CuAlSiSe4 (I-4) was studied in HSE06, where its calculated smallest direct gap equals 3.18 eV and its calculated energy gap including spin-orbit interaction equals 3.11 eV.

Within HSE06, C6H6N2O3 (P-1) is found to have a calculated smallest direct gap of 4.46 eV and a calculated energy gap including spin-orbit interaction of 4.40 eV.

Within GW (G0W0@r2SCAN), ZnBeTe2 (I-42d) is found to have a calculated smallest direct gap of 3.22 eV, a quasiparticle renormalization factor Z at the VBM of 0.80, a CBM quasiparticle weight Z of 0.81, a calculated energy gap including spin-orbit interaction of 2.88 eV and a calculated lowest direct energy gap with spin–orbit effects of 2.94 eV.

Rb2PaI4Cl2 (C2/m) was studied in HSE06, where its calculated smallest direct gap equals 3.22 eV.

Within HSE06, C15H11AgCl3N5O3 (P-1) is found to have a calculated smallest direct gap of 2.93 eV and a calculated energy gap including spin-orbit interaction of 2.92 eV.

chalcopyrite-type NaPN2 was studied in GW (G0W0@r2SCAN), where its calculated smallest direct gap equals 7.27 eV, its quasiparticle renormalization factor Z at the VBM equals 0.80 and its CBM quasiparticle weight Z equals 0.84.

CaPb2PuO6 (P21/c) was studied in HSE06, where its calculated smallest direct gap equals 2.38 eV.

Ca3GaSb3 (Cmce) was studied in HSE06, where its calculated smallest direct gap equals 0.38 eV, its calculated energy gap including spin-orbit interaction equals 0.16 eV and its calculated lowest direct energy gap with spin–orbit effects equals 0.16 eV.

K3La2HoTe6 (C2/m) was studied in HSE06 (remark: 4f levels left out), where its calculated smallest direct gap equals 2.58 eV, its calculated energy gap including spin-orbit interaction equals 1.88 eV and its calculated lowest direct energy gap with spin–orbit effects equals 2.45 eV.

KPrTe2 (R-3m) was studied in HSE06 (remark: 4f levels left out), where its calculated smallest direct gap equals 2.66 eV, its calculated energy gap including spin-orbit interaction equals 1.58 eV and its calculated lowest direct energy gap with spin–orbit effects equals 2.46 eV.

Within r2SCAN, La2ScAlS6 (P2_1/c) is found to have a calculated smallest direct gap of 2.20 eV.

Within HSE06, Rb2MgCdAs2 (P-4m2) is found to have a calculated smallest direct gap of 1.27 eV and a calculated energy gap including spin-orbit interaction of 1.10 eV.

PON (P32) was studied in r2SCAN, where its calculated smallest direct gap equals 6.42 eV.

CaBe2P2 (P-3m1) was studied in GW (G0W0@r2SCAN), where its calculated smallest direct gap equals 2.61 eV, its quasiparticle renormalization factor Z at the VBM equals 0.78 and its CBM quasiparticle weight Z equals 0.79.

Within HSE06, Mg2Si2As3P (C2) is found to have a calculated smallest direct gap of 1.83 eV and a calculated energy gap including spin-orbit interaction of 1.80 eV.

Within HSE06, Li2CaNpSe4 (P2/m) is found to have a calculated smallest direct gap of 2.16 eV.